DFT results

compound, space group, system, method, remark, result
(010) UAg2Tl2Se4 surface, C2/m, 8.3 Å thick film, PBEsol, -, highest spin moment of any atom 2.107 μ_B
ZrNb2N3, R32, -, MS-B86bl, -, average DOS within approximately ±0.4 eV of the Fermi level 0.329 states/eV per atom
(001) V4Rh surface, C2/m, 13.1 Å thick film, HISS, -, WF 3.95 eV
(100) CsNaPo surface, P4/nmm, 13.4 Å thick film, HSE06, -, EA 2.16 eV
HfWSi, Pnma, "Sb substituting for Si, 1 in 8", PET-OMat-S (machine-learned potential), -, substitution energy E_sub 2.05 eV
ZnS, Cm, "Se_Zn defect (site 2 of 5), 1/15 substitution", SevenNet-0 (machine-learned potential), -, substitution energy E_sub 3.02 eV
LaPdIn4, Cmcm, -, HSE06, -, average DOS within approximately ±0.4 eV of the Fermi level 0.295 states/eV per atom
rocksalt SnSe, Fm-3m, "Rh_Sn defect, 1/27 substitution", r²SCAN, "doubtful: the moment doesn't fit the electron count, so bands are partly filled on this k-mesh", total magnetization of the cell 2 μ_B; highest spin moment of any atom 1.335 μ_B